crystal; case; functional; result
intermediate minimum on the potential energy surface for the gas-phase ligand exchange AlH(CH3)2 + AlI3 → AlH(CH3)I + Al(CH3)I2; 2S+1 = 1, both reactant-side and product-side bonds present; ωB97X-D3(BJ); "r(Al–C) for the bond made in the reaction 2.06 Å; Mayer bond order of the new Al–C bond made by the reaction 0.76"
gas-phase ligand exchange InCp + AlCl3 → InCl + AlCpCl2; -; ωB97X-D3(BJ); "Al-C distance (new bond, second product) 2.19 Å; Mayer bond order (MBO) of the newly formed Al–C bond in the second product 2.18; Hirshfeld charge at the Al center of the second product 0.46 e"